Calculated properties

A neutral Si-on-Co antisite in Co2NiSi6 (space group P-3m1) (36-atom cell, from the pure elements) was studied in PW91 (remark: doubtful: it includes the strain energy of another functional's geometry), where its defect formation energy equals 3.30 eV.
Within GGA-PBE, a neutral As vacancy (V(As)) (site 4 of 4) in Ga5AlAs6 (space group No. 146) (48-atom cell, μ_i = μ_i(pure element)) is found to have a defect formation energy of 3.10 eV.
Within MACE-MPA-0 (machine-learned potential), a neutral Pt antisite on the Se site (Pt(Se)) in a sheet of platinum diselenide (PtSe2) (Pt-rich limit, 36-atom supercell) is found to have a defect formation energy of 1.58 eV.
A neutral O self-interstitial (O(i)) in thorite (thorium silicate) (36-atom cell, μ_i = μ_i(pure element)) was studied in rev-vdW-DF2 (remark: doubtful: it includes the strain energy of another functional's geometry), where its defect formation energy equals 1.37 eV.
A neutral As vacancy (V(As)) (site 1 of 6) in In2GaAs3 (space group No. 8) (36-atom cell, μ_i = μ_i(pure element)) was studied in vdW-DF (remark: doubtful: it includes the strain energy of another functional's geometry), where its defect formation energy equals 1.74 eV.
A neutral S-on-Se antisite (site 7 of 7) in W3MoSSe7 (space group P3m1) (36-atom cell, from the pure elements) was studied in PET-OMat-S (machine-learned potential) (remark: doubtful: it includes the strain energy of another functional's geometry), where its defect formation energy equals -0.47 eV.
Within GGA-PBE, a neutral Cd vacancy (V(Cd)) in a sheet of cadmium chloride (CdCl2) (Cd-rich limit, 36-atom supercell) is found to have a defect formation energy of 5.76 eV.
A neutral Al-on-Sc antisite (site 3 of 3) in Sc5Al3N8 (space group P-6m2) (48-atom cell, from the pure elements) was studied in LDA (remark: doubtful: it includes the strain energy of another functional's geometry), where its defect formation energy equals 1.06 eV.
Within r²SCAN, a neutral N vacancy (V(N)) (site 7 of 7) in Hf5ZrTiN7 (space group No. 8) (42-atom cell, μ_i = μ_i(pure element)) (remark: doubtful) is found to have a defect formation energy of 3.17 eV.
A neutral As vacancy (V(As)) in ordered AlAs0.5Sb0.5 (space group No. 115) (32-atom cell, μ_i = μ_i(pure element)) was studied in SevenNet-l3i5 (machine-learned potential), where its defect formation energy equals 3.10 eV.
Within GGA-PBEsol, a neutral Zr antisite on the Hf site (Zr(Hf)) in ordered Hf0.5Zr0.5C (space group No. 166) (+1% equibiaxial strain in (0001) ∥ cubic {111}, supercell size: 32 atoms, pure elemental reservoirs) (remark: doubtful: it includes the strain energy of another functional's geometry) is found to have a defect formation energy of 0.14 eV.
A neutral interstitial He atom (He(i)) in ordered NbW0.5Mo0.5Se4 (space group No. 25) (24-atom cell, μ_i = μ_i(pure element)) was studied in LDA (remark: doubtful: it includes the strain energy of another functional's geometry), where its defect formation energy equals 0.40 eV.
A neutral Na vacancy (V(Na)) in NaZnAs (space group No. 129) (24-atom cell, μ_i = μ_i(pure element)) was studied in PET-OMat-S (machine-learned potential), where its defect formation energy equals 1.17 eV.
A neutral interstitial Cu atom (Cu(i)) in ordered Sn0.375Ge0.625 (space group No. 38) (Ge-rich limit, 32-atom supercell) was studied in GGA-PBEsol (remark: doubtful: it includes the strain energy of another functional's geometry), where its defect formation energy equals 1.07 eV.
A neutral P vacancy (V(P)) in ordered GaP0.5As0.5 (space group No. 8) (-0.75% equibiaxial strain in (11-20) ∥ cubic {110}, supercell size: 36 atoms, pure elemental reservoirs) was studied in r2SCAN+rVV10 (remark: doubtful: it includes the strain energy of another functional's geometry), where its defect formation energy equals 3.74 eV.
Within GGA-PBEsol, a neutral H interstitial in corundum-type In2O3 (space group R-3c) (40-atom cell, O-rich) is found to have a defect formation energy of 0.46 eV.
A neutral Al self-interstitial (Al(i)) in ordered Ga0.2Al0.8As (space group No. 8) (30-atom cell, μ_i = μ_i(pure element)) was studied in PBE+D3 (remark: doubtful: it includes the strain energy of another functional's geometry), where its defect formation energy equals 3.13 eV.
Within GGA-PBEsol, a neutral Se vacancy (V(Se)) in NaCuSe (space group No. 129) (24-atom cell, μ_i = μ_i(pure element)) is found to have a defect formation energy of 2.65 eV.
Within GGA-PBE, a neutral Al vacancy (V(Al)) (site 1 of 2) in defect chalcopyrite zinc aluminum selenide (35-atom cell, μ_i = μ_i(pure element)) is found to have a defect formation energy of 3.83 eV.
Within GGA-PBEsol, a neutral S vacancy (V(S)) in ordered ZnS0.5Se0.5 (space group No. 160) (28-atom cell, μ_i = μ_i(pure element)) is found to have a defect formation energy of 3.74 eV.
A neutral In vacancy (V(In)) (site 3 of 3) in ordered In1.5Al0.5O3 (space group No. 146) (40-atom cell, μ_i = μ_i(pure element)) was studied in GGA-PBEsol, where its defect formation energy equals 8.00 eV.
Within r²SCAN, a neutral P-on-Sb antisite in GaAlPSb (space group Cm) (under -1.5% of biaxial strain in the (10-10) plane (on the ordered crystal's own axes), 36-atom cell, from the pure elements) is found to have a defect formation energy of -1.01 eV.
A neutral O vacancy (V(O)) (site 3 of 3) in ordered Mg0.75Zn0.25O (space group No. 123) (in-plane strain: +1.6% biaxial, plane: (001), cell size: 32 atoms, μ_i = μ_i(pure element)) was studied in PBE+D3(BJ) (remark: doubtful: it includes the strain energy of another functional's geometry), where its defect formation energy equals 5.55 eV.
Within GGA-PBEsol, a neutral Sn vacancy (V(Sn)) in PbSnS2 (space group No. 166) (28-atom cell, μ_i = μ_i(pure element)) (remark: doubtful: it includes the strain energy of another functional's geometry) is found to have a defect formation energy of 1.55 eV.